Within r²SCAN+rVV10, averaged at 300 K, SnI2 (P-3m1, #164) is found to have an average effective mass of holes of 0.92 m₀.
Within r²SCAN, averaged at 300 K, Zr2N2Se (P63/mmc) is found to have an average effective mass of holes of 0.49 m₀.
Within r²SCAN, averaged at 300 K, Sr2CdZn3P4 (Pm) is found to have an average effective mass of holes of 0.40 m₀.
Within r²SCAN+rVV10, averaged at 300 K, B1 BaSe is found to have an average effective mass of holes of 0.78 m₀.
Within a calculation of effective masses (r²SCAN on HSE06's structure, without spin-orbit coupling), LuMg2TaO6 (R3, #146) is found to have an average effective mass of holes of 3.16 m₀, an electron density-of-states effective mass of 12.65 m₀, an electron effective mass in the lightest direction of 3.19 m₀, a maximum directional electron effective mass of 5.48 m₀, an energy of the next band above the CBM at the same k-point, relative to the CBM of 0.20 eV and a hole density-of-states effective mass of 7.75 m₀.
In experiments on TiO2 (I41/amd), the hole mass is 0.8 m_e (anatase) and the electron mass is 1 m_e (anatase, approximate). anatase TiO2 (I41/amd, #141) was studied in a calculation of effective masses (r²SCAN on HSE06's structure, without spin-orbit coupling), where its average effective mass of holes equals 1.71 m₀, its electron density-of-states effective mass equals 0.94 m₀, its electron effective mass in the lightest direction equals 0.46 m₀, its maximum directional electron effective mass equals 4.25 m₀, its energy of the next band above the CBM at the same k-point, relative to the CBM equals 0.72 eV and its hole density-of-states effective mass equals 4.25 m₀.
Cs2Cd2IBr5 (I422) was studied in r²SCAN+rVV10, averaged at 300 K, where its average effective mass of holes equals 1.81 m₀.
Within r²SCAN+rVV10, averaged at 300 K, Tl2SrSe2 (R-3m, #166) is found to have an average effective mass of holes of 0.37 m₀.